Calculated properties

r2SCAN gives melt-quenched amorphous B$_{0.5}$Si$_{0.5}$O$_{1.384}$N$_{0.244}$ (remark: a learned potential made the glass) a static dielectric constant of 4.28.